Calculated properties

K2Te2O5 in P21/c
functional: r2SCAN
rms displacement at 298 K (K, a): 0.137 Å
rms displacement at 298 K (K, b): 0.134 Å
rms displacement at 298 K (K, c): 0.128 Å
rms displacement at 298 K (Te, a): 0.104 Å
rms displacement at 298 K (Te, b): 0.104 Å
rms displacement at 298 K (Te, c): 0.103 Å

cobalt uranium oxide CoU2O6 in P321, at 300 K
functional: r2SCAN+U
lattice thermal conductivity (a): 4.4 W/(m K)
lattice thermal conductivity (b): 4.4 W/(m K)
lattice thermal conductivity (c): 6.3 W/(m K)